## Nd$_{10}$In$_{3}$Te$_{3}$ (#189)
DFT (r2SCAN) results
formation energy: -0.89 eV/atom